First-principles data

Task: estimate the DFT (r2SCAN) result for monoclinic anhydrous magnesium perchlorate (space group C2/m).
Answer: net spin moment 0.00 μB per atom

Q: What does HSEsol give for orthorhombic KAuTe₂ (space group Pmmm)?
A: The net spin moment is 0.00 μB per atom.

Task: estimate the r²SCAN+D4 result for Hf5Nb3Te4 (space group P4mm).
Answer: net spin moment 0.00 μB per atom

Q: What does DFT (r2SCAN) give for orthorhombic W₂Co₂NiSi (space group Cmcm)?
A: The net spin moment is 0.50 μB per atom.